{"formula": "Re2CrMgLi2B6P12 (010)", "sg": "Cm", "case": "ISPIN = 1", "xc": "r²SCAN", "surface energy [J m-2]": 2.07}
{"formula": "NiBe2O3 (201)", "sg": "P-4m2", "case": "ISPIN = 1", "xc": "r²SCAN", "remark": "may be polar", "surface energy [J m-2]": 1.72}
{"formula": "Ca3Mg5Zn10", "sg": "Cc", "case": "(11-1) surface", "xc": "r²SCAN", "surface energy [J m-2]": 0.90}
{"formula": "Cu3Mg2SbO6", "sg": "R-3c", "case": "(11-20) surface", "xc": "r²SCAN", "surface energy [J m-2]": 1.10}
{"formula": "CuBe2AlTe4", "sg": "I-4", "case": "(110) surface", "xc": "r²SCAN", "remark": "may be polar", "surface energy [J m-2]": 0.48}
{"formula": "CdBe4Te5", "sg": "P-4m2", "case": "(101) surface", "xc": "r²SCAN+rVV10", "remark": "may be polar", "surface energy [J m-2]": 0.57}
{"formula": "BeAs2 (110)", "sg": "C2/c", "xc": "r²SCAN", "surface energy [J m-2]": 0.86}
{"formula": "Ca4Li2SbAsO2 (102)", "sg": "P4/mmm", "xc": "r²SCAN+rVV10", "surface energy [J m-2]": 1.08}
{"formula": "IrRe6B3 (11-22)", "sg": "P63mc", "xc": "r²SCAN", "surface energy [J m-2]": 3.38}
{"formula": "MgP2 (301)", "sg": "Pna21", "xc": "r²SCAN", "remark": "may be polar", "surface energy [J m-2]": 0.74}
{"formula": "Be2PO3N (001)", "sg": "P21/m", "xc": "r²SCAN", "surface energy [J m-2]": 0.30}
{"formula": "Pd4CaAs2 (100)", "sg": "P42/mnm", "xc": "r²SCAN", "surface energy [J m-2]": 1.14}
{"formula": "W3Ta2Ge2Si8 (001)", "sg": "I4/mmm", "xc": "r²SCAN+rVV10", "surface energy [J m-2]": 2.09}
{"formula": "Bi3PTe2Br2 (11-20)", "sg": "R3m", "xc": "r²SCAN+rVV10", "surface energy [J m-2]": 0.54}
{"formula": "GaNi8Co4Fe3 (110)", "sg": "I4/mmm", "xc": "r²SCAN", "surface energy [J m-2]": 2.40}
{"formula": "SbBr4", "sg": "P-43m", "case": "(110) surface", "xc": "r²SCAN+rVV10", "surface energy [J m-2]": 0.00}
{"formula": "PbMg2N (0001)", "sg": "R-3m", "xc": "r²SCAN", "surface energy [J m-2]": 0.61}
{"formula": "Ga2OCl4", "sg": "P-1", "case": "(100) surface", "xc": "r²SCAN+rVV10", "surface energy [J m-2]": 0.14}
{"formula": "LaTiO2N (LTON)", "sg": "Ima2", "case": "(010) surface", "xc": "r²SCAN", "surface energy [J m-2]": 1.30}
{"formula": "HfFeTe (211)", "sg": "F-43m", "case": "ISPIN = 1", "xc": "r²SCAN", "remark": "may be polar", "surface energy [J m-2]": 1.82}
{"formula": "MgZnTe2", "sg": "P-4m2", "case": "(001) surface", "xc": "r²SCAN+rVV10", "surface energy [J m-2]": 0.48}
{"formula": "NiCo3Si4 (10-11)", "sg": "R3", "case": "ISPIN = 1", "xc": "r²SCAN", "surface energy [J m-2]": 1.70}
{"formula": "Ag3Pd2Hf (001)", "sg": "P4/nmm", "xc": "r²SCAN", "surface energy [J m-2]": 1.10}
{"formula": "TlCu3In6SiTe13", "sg": "P1", "case": "(101) surface", "xc": "r²SCAN", "surface energy [J m-2]": 0.30}
{"formula": "MgSeS", "sg": "R3m", "case": "(01-12) surface", "xc": "r²SCAN+rVV10", "surface energy [J m-2]": 0.44}
{"formula": "AuCs2H2I (113)", "sg": "P4/mmm", "xc": "r²SCAN+rVV10", "surface energy [J m-2]": 0.25}
{"formula": "AlFePr2N4 (101)", "sg": "P21/m", "xc": "r²SCAN", "surface energy [J m-2]": 1.30}
{"formula": "HgSn2Ge4SiAs2", "sg": "I-4m2", "case": "(001) surface", "xc": "r²SCAN", "surface energy [J m-2]": 0.15}
{"formula": "SnPtRuZrHfTe (001)", "sg": "Pmm2", "xc": "r²SCAN", "remark": "may be polar", "surface energy [J m-2]": 1.54}
{"formula": "Co4KTe4 (012)", "sg": "Amm2", "xc": "r²SCAN", "surface energy [J m-2]": 0.34}
{"formula": "IrNiY2 (111)", "sg": "Fm-3m", "case": "ISPIN = 1", "xc": "r²SCAN", "surface energy [J m-2]": 1.31}
{"formula": "VSn5Zn5LiN12 (010)", "sg": "Pc", "xc": "r²SCAN", "surface energy [J m-2]": 1.69}